Calculated properties

| Compound | Case | Theory | Remark | Electric quadrupole interaction constant C_Q(⁶⁷Zn) [MHz] |
|---|---|---|---|---|
| a-InGaZnO4 (low density, 5.53 g/cc) | Zn atom (bonded to 4 O and 1 H; to 4 O without the defect; 2.06 Å from the defect) at interstitial H (charge -1; as H on metal; nearest metals Zn at 1.7 Å, Zn at 1.9 Å, Zn at 2.1 Å, Ga at 2.7 Å and Zn at 2.7 Å) | HSE06 on r2SCAN geometries | such values missed their lab check; a learned potential made the glass; usually not the lowest form at this charge; the sign means little, as η is near 1 | -16.8 |